In3GaSb4 in I-42m, No. 121 was studied in r2SCAN+rVV10, where its total magnetic moment per atom equals 0.00 μ_B/atom.

Within r2SCAN+rVV10, CuSb in P63/mmc, No. 194 is found to have a compression modulus of 97 GPa.

Within the Bethe-Salpeter equation (on r2SCAN's bands, from G0W0's gap), Pr2OS2 in P21/c, No. 14 (remark: 4f levels left out) is found to have a calculated first bright exciton energy (based on the G0W0 gap) of 3.58 eV.

Within Boltzmann equation in the hybrid HSE06, Y2NS in R-3m, No. 166 (remark: without scattering by electrons; metallic, and in good metals electrons carry most of the heat; the lattice part leaves out scattering by electrons, so may be too high) is found to have a κL,max/κL,min at 300 K (HSE06, BTE) of 1.00, a HSE06 lattice thermal conductivity along the least conductive direction at 300 K of 17.4 W/m-K and a HSE06-BTE ⟨κl⟩ at 300 K of 17.49 W/m-K.

Within r2SCAN, for the best-conducting or the mean polarisation, Ti2NbSn in Cmcm, No. 63 (remark: above a zero of ε1 at 0.88 eV that is too damped to count) is found to have a lowest plasmon energy (best-conducting or mean polarization) of 18.02 eV.

ZnSbO2Cl in P21/c, No. 14 (ISPIN = 1) was studied in r2SCAN+rVV10, where its calculated density equals 4.31 g cm⁻³ and its crystal binding energy relative to isolated atoms equals 3.73 eV/atom.

SrGaGeH in P3m1, No. 156 was studied in r2SCAN+rVV10, where its total magnetic moment per atom equals 0.00 μ_B/atom.

Within BSE on r2SCAN, Ho4MgS7 in C2/m, No. 12 is found to have a sulfur K-edge XANES linear dichroic signal of 0.07 Mb and an energy of the first S K-edge peak below the conduction band minimum (BSE) of -4.3 eV.

SrCuCdF7 in P21/c, No. 14 was studied in r2SCAN+U, where its largest site-resolved magnetic moment equals 1.21 Bohr magnetons, its μ0M equals 0.00 T and its lowest energy among non-FM spin configurations, referenced to FM equals -2 meV per magnetic atom.

Within HSE06, olivine Mg2SiO4 is found to have a heat of formation of -2.93 eV/atom. In experiments on it, the formation enthalpy is -2176.9 kJ/mol (single crystal, 298.15 K, HF solution calorimetry).

Within HSE06, Ca2BeN2 in P21/c, No. 14 is found to have a calculated energy band gap of 3.12 eV.

Hf3Nb2B6(111) in Cmmm, No. 65 was studied in r2SCAN, where its surface energy σ equals 3.02 J/m^2.

Sr3MoO6 in Cmc21 was studied in r2SCAN, where its total magnetic moment per atom equals 0.00 μ_B/atom.

Within r2SCAN, the (100) surface of Hf6Zr3N in Cmc21 is found to have a work function of 3.10 eV.

CsInI2 in R-3m, No. 166 was studied in r2SCAN+rVV10, where its heat of formation equals -1.09 eV/atom.

Within r2SCAN+rVV10, PdPt4Sb2 in P4/mmm, No. 123 is found to have a modulus of rigidity (G) of 49 GPa and a modulus of elasticity of 135 GPa.

AgAl3As2Te2 in P-4m2, No. 115 was studied in r2SCAN+rVV10, where its modulus of rigidity (G) equals 25 GPa and its modulus of elasticity equals 66 GPa.

Ca2ZnAsN in P21/m was studied in HSE06, where its calculated smallest valence-to-conduction band separation at the same k-point equals 1.72 eV.

LiZn3Ga(150) in Cmcm, No. 63 was studied in r2SCAN, where its work function equals 4.11 eV.

Within r2SCAN, BaHgS2 in Pmc21, No. 26 is found to have a total magnetic moment per atom of 0.00 μ_B/atom.

Within r2SCAN+U, MnTaO4 in P-1, No. 2 (remark: without scattering by spins) is found to have a r2SCAN+U phonon thermal conductivity in the a direction at 300 K from Boltzmann transport theory of 8.38 W/m-K, a κ_lat,b (300 K, BTE, r²SCAN+U) of 10.13 W/m-K, a lattice thermal conductivity along the c axis at 300 K (BTE, r2SCAN+U) of 6.64 W/m-K, a r2SCAN+U Boltzmann-transport lattice thermal conductivity κl along the highest-κ direction at 300 K of 11.05 W/m-K and an orientation-averaged κph at 300 K with all elements monoisotopic (Boltzmann transport, r2SCAN with a Hubbard U correction) of 8.52 W/m-K.

delafossite CuFeO2 (temperature: 300, mass of: Cu, mass: 16.0) was studied in Boltzmann equation in r2SCAN+U, with Cu's mass set to 16 (remark: without scattering by spins), where its average lattice thermal conductivity at 300 K (BTE, r2SCAN+U) with the atomic mass of one element changed equals 24.15 W/m-K, its largest principal value of the r2SCAN+U BTE lattice thermal conductivity tensor at 300 K after mass substitution on one element equals 28.84 W/m-K, its smallest principal value of the lattice thermal conductivity tensor at 300 K from the Boltzmann transport equation with r²SCAN+U and a modified mass for one element equals 21.81 W/m-K, its lattice thermal conductivity anisotropy ratio κ_max/κ_min at 300 K (BTE, r2SCAN+U, one element's mass changed) equals 1.32, its mean lattice thermal conductivity κl at 300 K with all elements monoisotopic and one assigned a different mass (Boltzmann transport, r2SCAN with a Hubbard U) equals 24.29 W/m-K and its a-axis lattice thermal conductivity at 300 K (BTE, r2SCAN+U, atomic mass of one element modified) equals 21.81 W/m-K.

Sc3PdCu8 in R-3m, No. 166 was studied in r2SCAN, where its cell volume per atom equals 14.5 Å3/atom.

Ti3Co2Ga3 in P-62m, No. 189 was studied in r2SCAN, where its heat of formation equals -0.48 eV/atom.